Crystal & Space group & System & measured & Functional & Remark & Result \\
\hline
SiO2 & P6222, No. 180 & +3% biaxial strain in (0001), no Poisson relaxation & unstrained SiO2 (phase not stated): band gap = 8.95 eV & PBE0@PBE & - & calculated band gap 7.90 eV \\
MnVAs2Br2 & Pm & - & - & PBEsol & doubtful & density of states within about 0.2 eV of the Fermi level 0.425 states/eV per atom; spin polarisation near the Fermi level 6.89 % \\